Calculated properties

When PtAl2 [Fm-3m] (fluorite-type structure, in tension along [111], other stresses relaxed) is calculated with r2SCAN meta-GGA, the separation of the platinum–aluminum neighbours most extended by the load at 0% applied tensile strain is 2.554 Å, the separation of the platinum–aluminum neighbours most extended by the load at 1% applied tensile strain is 2.567 Å, the separation of the platinum–aluminum neighbours most extended by the load at 2.5% applied tensile strain is 2.585 Å, the separation of the platinum–aluminum neighbours most extended by the load at 5% applied tensile strain is 2.620 Å, the separation of the platinum–aluminum neighbours most extended by the load at 7.5% applied tensile strain is 2.657 Å and the separation of the platinum–aluminum neighbours most extended by the load at 10% applied tensile strain is 2.695 Å.